Crystal, Symmetry, Case, Functional, Volume per atom [Å³ per atom]
MgZnGeO₄, Imma, -2% uniaxial deformation along [100], GGA-PBEsol, 10.5